Simulation summary

[GGA-PBEsol] wurtzite CdS (space group P63mc), +2.4% biaxial strain in the (0001) plane: lowest optical phonon at the zone centre (negative if imaginary) = 42.87 cm⁻¹
[GGA-PBE] hexagonal WP (space group P-6m2, no. 187): lowest optical phonon at the zone centre (negative if imaginary) = 388.3 cm⁻¹
[GGA-PBE] rhombohedral GaY2Sc3N6 (space group R3, no. 146), on the lattice of Sc3In2GaN6: lowest optical phonon at the zone centre (negative if imaginary) = 116.2 cm⁻¹, mean electronic relative permittivity = 6.474, long-wavelength refractive index (mean over directions) = 2.544, birefringence (extraordinary less ordinary index) = 0.078
[GGA-PBEsol] cubic SnAg2Au (space group Fm-3m, no. 225), on the lattice of LiAg2Sn: lowest optical phonon at the zone centre (negative if imaginary) = 99.48 cm⁻¹
[MACE-MPA-0 (machine-learned potential)] Ge3N2O3 (space group Cmc21): lowest optical phonon at the zone centre (negative if imaginary) = 74.11 cm⁻¹
[rigid-ion Morse (force field)] tetragonal Fe2Ba3O6 (space group I4/mmm, no. 139): lowest optical phonon at the zone centre (negative if imaginary) = 57.90 cm⁻¹
[GGA-PBEsol] cubic Cs2SeBr6 (space group Fm-3m, no. 225), +1% biaxial strain in the (001) plane, other dimensions held: lowest optical phonon at the zone centre (negative if imaginary) = 34.87 cm⁻¹, mean electronic relative permittivity = 4.364, long-wavelength refractive index (mean over directions) = 2.089, birefringence (extraordinary less ordinary index) = 0.003
[SevenNet-l3i5 (machine-learned potential)] trigonal AgRbGeF6 (space group P3m1, no. 156): lowest optical phonon at the zone centre (negative if imaginary) = -75.82 cm⁻¹
[PET-OMat-S (machine-learned potential)] cubic Al3GaN4 (space group P-43m, no. 215): lowest optical phonon at the zone centre (negative if imaginary) = 240.2 cm⁻¹
[Tersoff (force field)] trigonal SiGe (space group P-3m1, no. 164), +1.2% biaxial strain in the (0001) plane: lowest optical phonon at the zone centre (negative if imaginary) = 84.30 cm⁻¹
[GGA-PBE] cubic Al4SbAs3 (space group P-43m, no. 215): lowest optical phonon at the zone centre (negative if imaginary) = 82.32 cm⁻¹
[MACE-MPA-0 (machine-learned potential)] tetragonal TaP2SbO10 (space group P4mm, no. 99): lowest optical phonon at the zone centre (negative if imaginary) = -544.3 cm⁻¹